{"compound": "La4Ti3O12", "space_group": "R-3", "method": "r2SCAN", "La root mean square displacement (1D RMSD) at 0 K [Å]": 0.035, "Ti root mean square displacement (1D RMSD) at 0 K [Å]": 0.038, "O root mean square displacement (1D RMSD) at 0 K [Å]": 0.059}